Computed values

Calculations on As incorporated on the Si sublattice in beta-silicon nitride (charge 0, spin 1/2, about Cs symmetry, nucleus: N with 2 Si at 1.73 Å and 1 As at 1.84 Å, 1.84 Å from the atom with the most spin) with r2SCAN on HSE06 geometries (remark: this charge is never the stable one) yield a quadrupolar coupling constant CQ for nitrogen-14 of -3.02 MHz and a net unpaired spin inside the atomic Voronoi polyhedron of 0.068 electrons. With r2SCAN on HSE06 geometries, we obtain for Ge incorporated on the Ga sublattice neighboring a vacant Ga site in alpha-gallium nitride (charge 0, spin 1, about C1 symmetry, nucleus: N with 3 Ga at 1.92 to 1.93 Å, 3.6 Å from the atom with the most spin) a quadrupolar coupling constant CQ for nitrogen-14 of 3.52 MHz and a net unpaired spin inside the atomic Voronoi polyhedron of 0.774 electrons. With r2SCAN on HSE06 geometries, we obtain for C incorporated on the Al sublattice in wurtzite aluminum nitride [P63mc] (charge 0, spin 1/2, about Cs symmetry, nucleus: N with 1 C at 1.49 Å and 3 Al at 1.94 to 2.00 Å, 1.49 Å from the atom with the most spin, mean of 2 alike) a quadrupolar coupling constant CQ for nitrogen-14 of 3.39 MHz and a net unpaired spin inside the atomic Voronoi polyhedron of 0.041 electrons.